Calculated properties

With r2SCAN+rVV10, we obtain for tetragonal molybdenum dioxide (101) on a BaMg2P2(0001) substrate a shortest distance across of 1.97 Å and an interface dipole of 0.83 eV. With r2SCAN+rVV10, we obtain for titanium carbide (100) on a ScAuSn(100) substrate a shortest distance across of 2.15 Å and an interface dipole of 0.38 eV. With r2SCAN+rVV10, we obtain for SrHg(100) on a zinc monoantimonide (100) substrate a shortest distance across of 3.07 Å and an interface dipole of -1.44 eV. Calculations on F-43m InSb(100) on I-42d ZnSnSb2(100), fit 3 with r2SCAN+rVV10 yield a shortest distance across of 2.64 Å. Calculations on Pnma YCuS2(100) on F-43m GaSb(100) with r2SCAN+rVV10 yield a shortest distance across of 2.34 Å. With r2SCAN+rVV10, we obtain for Pd4Se(100) on a SrTiN2(001) substrate a shortest distance across of 2.06 Å and an interface dipole of 2.69 eV. With r2SCAN+rVV10, we obtain for I41/amd WB(112) on P4mm PbTiO3(100) a shortest distance across of 1.43 Å and an interface dipole of 0.98 eV. With r2SCAN+rVV10, we obtain for PtIn2(110) on a beryllium selenide (110) substrate a shortest distance across of 2.46 Å and an interface dipole of 0.11 eV.